Computed values

Formula & Case & Theory & Remark & Energy of the oxidized interface relative to the stoichiometric one (uncorrected, referenced to O2 at 0 K) [eV per O added] \\
\hline
shorted FeCAP made of (001)-oriented Pca21 Hf0.5Zr0.5O2 and (100)-oriented, oxygen-terminated IrO2 electrodes & 8 cation planes thick, ordered alloy, rutile IrO2 strained to fit the film, abrupt single-domain model, polarization counted from cubic fluorite, with 1/2 O added for each outermost cation at its top interface, polarized toward the top interface & PBEsol with a finer k-mesh on r2SCAN+rVV10 geometries & not checked against measurements; an electrode reconstructed; the reference film became distorted at an interface; includes any change in the interface's reconstruction & -0.96 \\
a shorted capacitor of polar (Pca21) HfO2 (001) between Ti-ended TiN(111) electrodes & 8 cation planes thick, rock-salt TiN strained to fit the film, abrupt single-domain model, polarization counted from cubic fluorite, with 1 O added for each outermost cation at its top interface, polarized toward the top interface & spin-polarized r2SCAN+rVV10 on geometries relaxed without spin & not checked against measurements; includes any change in the interface's reconstruction & -5.57 \\